DFT results

The etch step (*Si)2Si(OH)2 + H2O(g) + H2O(g) → (*Si)Si(OH)3 + *SiH + H2O(g) (H2O breaking the Si-Si back bond, with a second H2O as the proton's relay; once the site has reacted with 1 H2O) on (2×1) Si(100) with H on every dimer atom, one each (cell area 1.18 nm²) was studied in transition-state theory on rev-vdW-DF2//r²SCAN+rVV10 (remark: r2SCAN+rVV10 missed its lab check on barriers), where its log10 of the rate constant of crossing the barrier in s⁻¹ (from the adsorbed state, 25 °C) equals -12.9, its log10 of the rate constant of crossing the barrier in s⁻¹ (from the adsorbed state, 250 °C) equals -2.6 and its log10 of the rate constant of crossing the barrier in s⁻¹ (from the adsorbed state, 600 °C) equals 2.7.